Simulation summary

compound	space group	system	method	D(E) averaged from about 0.2 eV below to about 0.2 eV above E_F [states/eV per atom]
Ca₃Mg₂In₂	-	(001) thin film, ~10 Å thick, indexed on the ordered crystal's axes, outermost Ca replaced by Ba	HSE	0.539
(100)-oriented Ni₂Si surface	P4/nmm, No. 129	11.9-Å-thick slab	r2SCAN+rVV10	0.352